Calculated properties

HfZrMo4 (F-43m) by r2SCAN => states at Fermi level with spin-orbit coupling 0.49 per eV per atom